Simulation summary

compound	method	remark	ΔE_seg (reference: same defect in bulk NiSi, negative = segregation favored) [eV]
diffusion of the pair of substitutional Zn and a vacancy on Si sites along the (110) twin boundary in MnP-type NiSi	DFT (r2SCAN)	not checked against measurements	-0.91